DFT results

An Y_Si center in GeSi3 (#115) (chemically ordered alloy, 2g lattice site, coordination shell of 2 Si and 2 Ge with mean radius 2.38 Å) was studied in r²SCAN, where its distance from the Y atom to its nearest neighbour, Ge (charge +1) equals 2.68 Å, its displacement of the Y atom from the lattice site (charge +1) equals 0.95 Å, its distance from the Y atom to its nearest neighbour, Si (charge 0) equals 2.65 Å, its displacement of the Y atom from the lattice site (charge 0) equals 1.42 Å, its distance from the Y atom to its nearest neighbour, Si (charge -1) equals 2.79 Å and its displacement of the Y atom from the lattice site (charge -1) equals 0.95 Å.